Calculated properties

orthorhombic Li2MgCl2Br2 (No. 65) was studied in vdW-DF2 (remark: doubtful), where its hole eff. mass (directional harmonic avg.) equals 1.213 m0.
cubic Rb2NaFeBr6 (No. 225) (in the Cs2NaFeBr6 lattice) was studied in mBEEF (remark: doubtful), where its hole eff. mass (directional harmonic avg.) equals 1.541 m0.
Within r2SCAN-L, hexagonal PbS (No. 186) is found to have a hole eff. mass (directional harmonic avg.) of 0.441 m0. In experiments on PbS (Fm-3m), the hole mass is 0.1 m_e (approximate).
Within r2SCAN+D3(BJ), trigonal Sn3S2Se4 (No. 156) is found to have a hole eff. mass (directional harmonic avg.) of 0.607 m0.
orthorhombic Cu2MnHfS4 (No. 42) was studied in mBEEF (remark: doubtful), where its hole eff. mass (directional harmonic avg.) equals 1.615 m0.
Within mTASK, TiTcPtAl (F-43m) is found to have a hole eff. mass (directional harmonic avg.) of 0.162 m0.
monoclinic YSc2Al2N5 (No. 12) ((001) biaxial strain, ε = -0.5%) was studied in PBEsol, where its hole eff. mass (directional harmonic avg.) equals 0.458 m0, its strain energy equals 0.880 meV/atom and its mean in-plane normal stress in the tension-positive convention equals -2.442 GPa.
triclinic BaSbH (No. 1) ((010) biaxial strain, ε = +1.5%) was studied in r2SCAN, where its hole eff. mass (directional harmonic avg.) equals 0.569 m0.
defect chalcopyrite HgGa2Se4 (+1% uniaxial strain parallel to [001]) was studied in LDA, where its hole eff. mass (directional harmonic avg.) equals 0.220 m0.
Within r2SCAN+D3(BJ), orthorhombic CS2 (No. 64) (remark: doubtful) is found to have a hole eff. mass (directional harmonic avg.) of 1.233 m0.
monoclinic As2Se3 (No. 12) (under an applied pressure of 3 GPa) was studied in r2SCAN+D3(BJ), where its hole eff. mass (directional harmonic avg.) equals 0.251 m0.
cubic NaPbRhH6 (No. 216) was studied in BEEF-vdW (remark: doubtful), where its hole eff. mass (directional harmonic avg.) equals 1.280 m0.